Simulation summary

## triclinic rubidium dihydrogen orthophosphate [P1, No. 1], gap: G0W0
the Bethe-Salpeter equation (on r2SCAN's bands, from G0W0's gap) results
calculated photon energy of the first bright exciton (counted from G0W0's gap): 8.11 eV

## monoclinic CsB(OH)4·2H2O [C2, No. 5], gap: G0W0
the Bethe-Salpeter equation (on r2SCAN's bands, from G0W0's gap) results
calculated photon energy of the first bright exciton (counted from G0W0's gap): 7.84 eV

## rhombohedral aluminium oxide hydroxide [R3m, No. 160], gap: G0W0
the Bethe-Salpeter equation (on r2SCAN's bands, from G0W0's gap) results
calculated photon energy of the first bright exciton (counted from G0W0's gap): 8.97 eV

## rhombohedral Rb2Ge2O5 [R32, No. 155], gap: G0W0
the Bethe-Salpeter equation (on r2SCAN's bands, from G0W0's gap) results
calculated photon energy of the first bright exciton (counted from G0W0's gap): 5.20 eV

## trigonal GeMoN2S [P3m1, No. 156], gap: G0W0
the Bethe-Salpeter equation (on r2SCAN's bands, from G0W0's gap) results
calculated photon energy of the first bright exciton (counted from G0W0's gap): 2.10 eV

## rhombohedral caesium hexafluoroantimonate [R-3, No. 148]
the Bethe-Salpeter equation (on r2SCAN's bands, from G0W0's gap) results
calculated photon energy of the first bright exciton (counted from G0W0's gap): 8.19 eV

## rhombohedral calcium zirconium borate [R-3, No. 148], gap: G0W0
the Bethe-Salpeter equation (on r2SCAN's bands, from G0W0's gap) results
calculated photon energy of the first bright exciton (counted from G0W0's gap): 6.20 eV

## cubic RbSbBF7 [P213, No. 198], gap: G0W0
the Bethe-Salpeter equation (on r2SCAN's bands, from G0W0's gap) results
calculated photon energy of the first bright exciton (counted from G0W0's gap): 7.73 eV

## trigonal Cs2Sb2B2O7 [P-3m1, No. 164], gap: G0W0
the Bethe-Salpeter equation (on r2SCAN's bands, from G0W0's gap) results
calculated photon energy of the first bright exciton (counted from G0W0's gap): 4.49 eV

## CsYO2 [P63/mmc]
the Bethe-Salpeter equation (on r2SCAN's bands, from G0W0's gap) results
calculated photon energy of the first bright exciton (counted from G0W0's gap): 4.88 eV

## rhombohedral HfRb2Se3 [R-3, No. 148], gap: G0W0
the Bethe-Salpeter equation (on r2SCAN's bands, from G0W0's gap) results
calculated photon energy of the first bright exciton (counted from G0W0's gap): 2.96 eV

## cubic potassium hexabromotitanate(IV) [Fm-3m, No. 225], gap: G0W0
the Bethe-Salpeter equation (on r2SCAN's bands, from G0W0's gap) results
calculated photon energy of the first bright exciton (counted from G0W0's gap): 2.69 eV

## scheelite-type LuVO4 [I41/a]
the Bethe-Salpeter equation (on r2SCAN's bands, from G0W0's gap) results
calculated photon energy of the first bright exciton (counted from G0W0's gap): 3.91 eV

## K2HfSe3 [R-3], gap: G0W0
the Bethe-Salpeter equation (on r2SCAN's bands, from G0W0's gap) results
calculated photon energy of the first bright exciton (counted from G0W0's gap): 2.99 eV

## trigonal CdTiB2O6 [P-31c, No. 163], gap: G0W0
the Bethe-Salpeter equation (on r2SCAN's bands, from G0W0's gap) results
calculated photon energy of the first bright exciton (counted from G0W0's gap): 4.27 eV

## alpha-caesium perrhenate [I41/amd, No. 141]
the Bethe-Salpeter equation (on r2SCAN's bands, from G0W0's gap) results
calculated photon energy of the first bright exciton (counted from G0W0's gap): 4.82 eV

## antifluorite sodium monoxide, gap: G0W0
the Bethe-Salpeter equation (on r2SCAN's bands, from G0W0's gap) results
calculated photon energy of the first bright exciton (counted from G0W0's gap): 3.90 eV

## β-InCl [Cmcm], gap: G0W0
the Bethe-Salpeter equation (on r2SCAN's bands, from G0W0's gap) results
calculated photon energy of the first bright exciton (counted from G0W0's gap): 3.01 eV